Simulation summary

Hf6GaP2 (10-10) surface in P-62m, 6.2 Å thick film
functional: HISS
density of states N(E) averaged over approximately E_F ± 0.2 eV: 0.882 states/eV per atom

Zr2MoGe6 in C222, neutral missing Mo atom, cell size N_atoms = 36
functional: DFT-r2SCAN
density of states N(E) averaged over approximately E_F ± 0.4 eV: 0.346 states/eV per atom